Compound	Symmetry	Method	Shear modulus [GPa]	Young's modulus [GPa]
MgNbOF5·4H2O	P21	r2SCAN+U+rVV10	18	42
tetragonal Nd2MgNi2	P4/mbm	DFT (r2SCAN)	25	67
tetragonal NbPd6Al	P4/mmm	DFT (r2SCAN)	63	170
orthorhombic Sc2Zr3Ge4	Pnma	DFT (r2SCAN)	52	135
Ba2F5	R-3m	r2SCAN+rVV10	29	76
NiRh3B3	Pnma	DFT (r2SCAN)	79	217
monoclinic Ti6C5	C2/m	DFT (r2SCAN)	173	409
L12 Pt3In	-	r2SCAN+rVV10	73	198